First-principles data

A C atom (bonded to 3 H and C; one of 8 alike) of intact adsorbed Zr(OiPr)4 on α-cristobalite SiO2(101) with 4.9 single silanols per nm² (coverage 0.61 per nm²) was studied in r²SCAN on r²SCAN+rVV10 geometries (remark: at best metastable, as a reacted form is lower), where its net Bader charge of the carbon atom in the ground state equals -0.02 e, its Q_Bader of C (final state, incl. core-hole charge) equals -1.13 e, its screening electrons gained by the adsorbate with the core hole (Bader count, which overstates charge transfer) equals 0.06 and its initial-state C 1s CLS range over like atoms (max − min) equals 0.34 eV. A C atom (bonded to 3 H and Al) of intact adsorbed AlMeCl2 on Ir(111)-(2×2) with 0.25 ML of O in fcc sites (adsorbate coverage of 0.98 per nm²) was studied in r²SCAN on r²SCAN+rVV10 geometries (remark: at best metastable, as a reacted form is lower), where its net Bader charge of the carbon atom in the ground state equals -0.72 e, its Q_Bader of C (final state, incl. core-hole charge) equals -1.36 e and its screening electrons gained by the adsorbate with the core hole (Bader count, which overstates charge transfer) equals 0.27.